First-principles data

At the hybrid DFT (HSE06) level, LuBiO4 [P2/c] (remark: doubtful) shows a calculated bandgap of 2.33 eV.
According to PBEsol+D3, a (010) film of Al2BAs3 (about 11 Å thick (on the ordered crystal's own axes), with P for the outermost As) has a calculated bandgap of 0.58 eV.
According to hybrid DFT (HSE06), the rhombohedral InAgSe₂(11-20) surface [R-3m] (9.9 Å thick layer) (remark: doubtful) has a calculated bandgap of 0.44 eV. Measurements on bulk InAgSe2 (chalcopyrite, I-42d) find a band gap of 1.24 eV (direct).
According to PBE0@PBE, the (001) surface plane of chlorargyrite (AgCl) (8.2 Å thick layer) has a calculated bandgap of 3.34 eV. When bulk AgCl (NaCl-type, Fm-3m) is measured, the band gap is 3.25 eV (single crystal, indirect, optical absorption).